Li3ScNp2Se6 in C2/m by HSE06 hybrid DFT => calculated minimum direct energy gap 1.66 eV
C21H15BrN2S in P-1, #2 by HSE06 hybrid DFT => calculated minimum direct energy gap 2.91 eV, bandgap calculated with spin–orbit coupling (SOC) 2.85 eV
MoTe3SeBr in P-1, #2 by r2SCAN+rVV10 => average Mo Bader charge 0.89 e, average Te Bader charge 0.05 e, average Se Bader charge -0.49 e, average Br Bader charge -0.55 e
ordered Ba0.5Sr0.5Cl2 in R-3m, #166 by r2SCAN+SOC => SOC-corrected r2SCAN band gap 5.93 eV
LiCaRhF6 in P-31c by r2SCAN meta-GGA => NN Rh–F separation 1.98 angstrom, NN Li–F separation 2.02 angstrom, NN Ca–F separation 2.27 angstrom
SrAlNbO5 in C2/c by r2SCAN meta-GGA => convex hull distance ΔE_hull 21 meV per atom, cohesive energy 6.47 eV atom⁻¹, density ρ 4.49 g/cm3
Rb2Ni2PtS4 in Fmmm, #69 by r2SCAN meta-GGA => magnitude of e²qQ/h at the Ni site 50.3 MHz, highest Ni NQR frequency 25.7 MHz, zz component of the S electric-field-gradient tensor in its principal axis system 3.53 ×10²¹ V/m², EFG asymmetry parameter η at the S site 0.74, magnitude of e²qQ/h at the S site 5.93 MHz, highest S NQR frequency 3.22 MHz
KMnF4·H2O in C2/c, #15 by r2SCAN+U => hydrostatic pressure coefficient of the energy gap -53.4 meV/GPa, calculated dE_g/d ln V 1.30 eV, d ln M/d ln V 0.07, hydrostatic bulk modulus 24.4 GPa
Li2NdErSe4 in P2/m by r2SCAN meta-GGA => effective mass of holes normal to the (100) plane 0.35 m₀, effective mass of holes in the c direction 1.9 m₀, b-axis hole effective mass 1.9 m₀
Zr6Rh16Si7 in Fm-3m, #225 by r2SCAN meta-GGA => ⟨V_Bader⟩(Zr) 13.8 Å³, ⟨V_Bader⟩(Rh) 16.7 Å³, ⟨V_Bader⟩(Si) 11.1 Å³
Ba2AgOsO6 in I4/m, #87, 189Os Mössbauer spectrum by r2SCAN meta-GGA => osmium isomer shift δ_IS (rel. to Ir-189 source) -1.75 mm/s
ScHfZnGa in P4mm by r2SCAN meta-GGA => total spin magnetic moment with spin-orbit coupling 0.08 μB per formula unit
C4N5S3Cl3 in P21/m, #11 by r2SCAN+rVV10 => NN C–N separation 1.30 angstrom, NN N–S separation 1.52 angstrom, NN C–S separation 1.75 angstrom, NN S–Cl separation 2.00 angstrom
ordered HgGe0.5Si0.5P2 in I-4, #82 by r2SCAN meta-GGA => number of electrons in occupied 3p states per P atom 4.0, barycentre of the filled part of the P 3p band referenced to the valence band edge E_v -3.35 eV
ordered SrNi2Sb1.5As0.5 in P-4m2, #115 by r2SCAN meta-GGA => number of electrons in occupied 4s states per As atom 1.8, centroid of the occupied As 4s PDOS (E_F = 0) -11.23 eV, number of electrons in occupied 4p states per As atom 3.9, centroid of the occupied As 4p PDOS (E_F = 0) -3.71 eV
La4AsS2 in Cmcm, #63 by r2SCAN+rVV10 => zz component of the As electric-field-gradient tensor in its principal axis system 7.94 ×10²¹ V/m², EFG asymmetry parameter η at the As site 0.79, magnitude of e²qQ/h at the As site 59.7 MHz, highest As NQR frequency 32.8 MHz, zz component of the S electric-field-gradient tensor in its principal axis system -0.78 ×10²¹ V/m², EFG asymmetry parameter η at the S site 0.05